Computed values

gas-phase dissociative electron attachment e⁻ + Ru(allyl)2 → Ru(allyl) + allyl⁻ by r2SCAN-D4//ωB97X-D3(BJ) (remark: not checked against measurements; a ground state's spin is unsure) → thermochemical onset at 0 K 2.81 eV